Calculated properties

Mg2RhIrO8 (Cmmm), at 600 K by r²SCAN -> median vg (heat carriers, highest-κ direction) 3.4 km s⁻¹, median τ of heat-carrying phonons along the κ_max direction 4.6 ps
monoclinic NbInO₄ (P2/c), conduction electrons by r2SCAN + spin-orbit coupling -> maximum PF/τ at 300 K 19 ×10¹⁰ W/(m K² s), maximum PF/τ at 600 K 36 ×10¹⁰ W/(m K² s), maximum PF/τ at 900 K 46 ×10¹⁰ W/(m K² s)
rhombohedral SnTiMg₂O₆ (R3) by r²SCAN -> elastic constant C11 328 GPa, elastic constant C12 128 GPa, elastic constant C13 109 GPa, elastic constant C33 304 GPa, elastic constant C44 100 GPa, elastic constant C14 7.6 GPa
tetragonal AgYTe₂ (P4̄2₁m) by r2SCAN+rVV10 and r2SCAN -> electron polaron coupling constant α 0.729, electron polaron binding energy Ep 16 meV, effective mass of the electron polaron 0.45 m₀, hole–LO-phonon Fröhlich coupling αh 0.743, binding energy E_pol of a hole polaron 16 meV, polaron-renormalised hole mass 0.48 m₀
Pt4SeS3 (P-4m2) by r²SCAN -> Fröhlich effective mass for holes 1.2 m₀, electron Fröhlich mass 0.97 m₀
hexagonal Ru₃HoB₂ (P6/mmm) by r²SCAN -> plasma frequency ωp 4.6 eV, Fermi velocity vF (rms) 0.42 ×10⁶ m/s, ω_log 13 meV, Allen–Dynes root-mean-square phonon frequency ω2 23 meV, product λ⟨ω²⟩ of electron-phonon coupling strength and mean-square phonon energy 390 meV², phonon energy ħω where cumulative λ(ω) reaches λ/2 15 meV
cubic ordered In₀.₈₇₅Ga₀.₁₂₅P (F4̄3m), holes by r2SCAN + spin-orbit coupling (remark: The undoped crystal's own electrons and holes change the coefficient by 10 μV/K or more up to 10¹⁸ per cm³ at 900 K, and the second set's often at heavier doping and lower temperature too. Those values hang on the gap, and on giving electrons and holes the same relaxation time. r2SCAN usually makes a gap too narrow. HSE06 gives these bands a gap of 1.42 eV) -> absolute Seebeck coefficient S(T = 600 K) at doping level N = 1e+18 cm⁻³ 632 μV/K, absolute Seebeck coefficient S(T = 600 K) at doping level N = 1e+19 cm⁻³ 434 μV/K, absolute Seebeck coefficient S(T = 600 K) at doping level N = 1e+20 cm⁻³ 244 μV/K, absolute Seebeck coefficient S(T = 600 K) at doping level N = 1e+21 cm⁻³ 88 μV/K
LiIO3 (P63) by r²SCAN -> average on-site force constant of Li 49 N/m, average on-site force constant of I 643 N/m, average on-site force constant of O 221 N/m
CuNbF6 (R-3) by r²SCAN -> wavenumber of the most intense infrared band 555 cm^-1, highest infrared intensity among the vibrational modes 1708 km/mol, sum of infrared (IR) band intensities 3289 km/mol, max. polar LO freq. 626 cm^-1
orthorhombic MgCa₂BaTe₄ (Cmcm) by HSE -> optical permittivity ε_opt 5.74, real part of the refractive index 2.40, linear birefringence 0.016, sub-gap reflectivity R 0.169, electronic part of the polarisability (αel) 40.1 Å³ per formula unit
hexagonal EuAu₃(CN)₆·3H₂O (P6₃/mcm) by PBEsol+U -> wavenumber of the most intense infrared band 3507 cm^-1, highest infrared intensity among the vibrational modes 6197 km/mol, sum of infrared (IR) band intensities 13403 km/mol, max. polar LO freq. 3541 cm^-1
orthorhombic ordered Ga₀.₂Al₀.₈Sb (Imm2), at 300 K by r2SCAN+rVV10 -> intragrain lattice thermal conductivity along a for a grain size of 100 nm 12 W/m·K, lattice thermal conductivity κL of an individual 100 nm crystallite along the b axis 7.0 W/m·K, lattice contribution to the thermal conductivity along c within one grain of size 100 nm 9.2 W/m·K